First-principles data

BaMgO8Ru2 [P-3, No. 147] was studied in r²SCAN, where its nearest neighbours (Ru–O) equals 1.77 Å, its nearest neighbours (Mg–O) equals 2.05 Å and its nearest neighbours (Ba–O) equals 2.88 Å.